With r2SCAN, we obtain for the (110) facet of LiTiSi2O6 (C2/c) (slab thickness = 12.6 Å) a largest local spin magnetic moment μ_spin of 0.728 Bohr magnetons.

With r2SCAN, we obtain for a neutral vacancy on the As sublattice (VAs) (site 5 of 6) in InAl7As8 (Pmm2) (cell size N_atoms = 32) a largest local spin magnetic moment μ_spin of 0.091 Bohr magnetons.

With vdW-DF2, we obtain for KFeSSe (P2) a largest local spin magnetic moment μ_spin of 2.761 Bohr magnetons.

With r²SCAN+D3(BJ)-ATM, we obtain for Sc5Cu5O13 (P1) a largest local spin magnetic moment μ_spin of 0.594 Bohr magnetons.